Calculated properties

Calculations on the aqueous-phase reaction between Cl2 and Ga(OH)2(PH2)(H2O) forming PH2Cl and GaCl(OH)2(H2O) (1 mol dm⁻³ in pure water, undissociated forms, no explicit solvent) with DLPNO-CCSD(T)/CBS//B3LYP-D4 plus ωB97M-V/SMD solvation (remark: checked against only a few measurements) yield a Gibbs energy of reaction at 25 °C of -267.2 kJ/mol.
With HSE06 hybrid DFT, we obtain for an Co atom at an interstitial site inside a suspended 2H-MoTe2 monolayer a most stable charge with Fermi level in mid gap of 0.00 e, a highest stable charge of 1 e and a lowest stable charge of -1 e.
Calculations on the gas-phase dissociative ionization e⁻ + AlH2(OEt) → AlH2 + OEt⁺ (rearranged) + 2 e⁻ with r2SCAN-D4//ωB97X-D3(BJ) (remark: not checked against measurements) yield a thermochemical threshold energy at 0 K of 11.07 eV.
Calculations on boron substituting for magnesium (B_Mg) in MgO with DD-RSH-CAM (remark: this method missed its lab check on levels) yield a zero phonon line (hole capture at charge 0) of 7.25 eV, a relaxation energy (hole capture at charge 0) of 2.19 eV, a mean phonon energy (hole capture at charge 0) of 91 meV, a lower bound on the Huang Rhys factor (hole capture at charge 0) of 24.1, a classical barrier to nonradiative capture (hole capture at charge 0) of 2.93 eV and an emission peak if radiative (hole capture at charge 0) of 5.07 eV.
With r2SCAN+rVV10, we obtain for the etch step (*O)SiF3 + CHF3(g) → *OCHF2 + SiF4(g) (CHF3 breaking the last Si-O back bond; once the site has reacted with 2 HF) on α-cristobalite SiO2 cut along the (101) plane and hydroxylated to 4.9 Q³ Si–OH groups per nm² (A_cell = 1.63 nm²) (remark: this method missed its lab check on barriers) an activation barrier (from the adsorbed state) of 2.47 eV, a transition-state energy (relative to the separated reactants) of 2.09 eV, a reverse barrier (from the adsorbed products) of 2.64 eV and an overall barrier (largest rise from any state to a later one, desorption included) of 2.47 eV.
Calculations on a vacuum-separated HfO2 (010) slab containing 6 cation layers and constructed from the monoclinic structure (space group P21/c) (+1.5% in-plane biaxial strain, unpassivated) with r2SCAN+rVV10 (remark: not checked against measurements) yield a mean cation Bader charge in cation layer 1 (counted from the surface, mean of both faces) of 2.62 e, a mean cation Bader charge in cation layer 2 (counted from the surface, mean of both faces) of 2.64 e and a mean cation Bader charge in cation layer 3 (counted from the surface, mean of both faces) of 2.66 e.
Calculations on the Σ73 (981)[-111] symmetric tilt grain boundary in bcc Mo with LAK + Landauer transport (remark: the same calculation in r2SCAN missed its lab check) yield a specific resistance of 0.530 fΩ m², a mean electron reflection probability of 37.2 % and a Landauer conductance per area of 0.7028 ×10¹⁵ S/m².
With r2SCAN meta-GGA, we obtain for an O atom (bonded to 1 In and 2 Zn; 2.55 Å from the defect) at an O vacancy holding one H (charge -1; as H on metal; the missing O was bonded to 1 In, 1 Ga and 2 Zn; nearest metals Zn at 1.7 Å, Zn at 1.8 Å, Ga at 1.8 Å, In at 2.6 Å and Zn at 3.3 Å) in melt-quenched amorphous InGaZnO4 (quench rate 270 K/ps) (remark: not checked against measurements; a learned potential made the glass; it may ionize in a larger cell; metals trap two of the electrons, and in HSE06 such forms are almost never as stable as charge +1; without the cell's charged background, about 0.2 eV higher per unit of positive charge; with the core hole its sign may differ) an initial-state O 1s binding-energy shift (relative to its element's mean in the defect-free film) of -0.71 eV and an initial-state O 1s binding-energy shift (relative to the same atom without the defect) of -0.26 eV.